Task: estimate the PET-OMat-S (machine-learned potential) result for CoFe2Pt2 (No. 107).
Answer: shear modulus (Hill average) 62.15 GPa, Young's modulus (Hill average) 168.1 GPa, elastic constant C11 293.4 GPa, elastic constant C12 88.10 GPa, elastic constant C13 179.2 GPa and elastic constant C33 234.4 GPa

Q: What does PET-MAD-S 1.6 (machine-learned potential) give for In4PAs3 (Pmm2)?
A: The shear modulus (Hill average) is 25.26 GPa, the Young's modulus (Hill average) is 66.13 GPa, the Poisson's ratio (Hill average) is 0.309, the Vickers hardness (empirical estimate) is 3.814 GPa, the longitudinal speed of sound in a polycrystal is 4.131 km/s and the transverse speed of sound in a polycrystal is 2.172 km/s.

Q: What does SevenNet-0 (machine-learned potential) give for HgO4S (No. 216) (remark: without LO-TO splitting)?
A: The highest zone-center phonon is 1020 cm-1.

Task: estimate the DFT (PBE) result for RhCoPt2 (C2/m) (+1% uniaxial strain along [001]).
Answer: calculated band gap 0.00 eV

Task: estimate the DFT (PBEsol) result for ordered W0.75Mo0.25Si2 (No. 10) (+2.4% uniaxial strain along [001], other dimensions held).
Answer: mean distance to the nearest neighbour 2.599 Å, shortest distance from W to its first shell of neighbours 2.610 Å and longest distance from W to its first shell of neighbours 2.671 Å

Task: estimate the SevenNet-l3i5+D3(BJ) (machine-learned potential) result for Al4TeSe2S (P3m1).
Answer: shear modulus (Hill average) 11.84 GPa, Young's modulus (Hill average) 30.29 GPa, elastic constant C11 70.05 GPa, elastic constant C12 24.18 GPa, elastic constant C13 8.85 GPa and elastic constant C33 21.49 GPa

Task: estimate the DFT (PBE) result for CWZr (No. 156) (-0.75% biaxial strain in the (11-20) plane).
Answer: volume 14.3 Å³/atom

Q: What does DFT-LDA give for tetragonal rutile O2Sn (+2% uniaxial strain along [001])?
A: The energy relative to the unstrained cell is 4.240 meV/atom and the uniaxial stress, positive in tension is 5.512 GPa.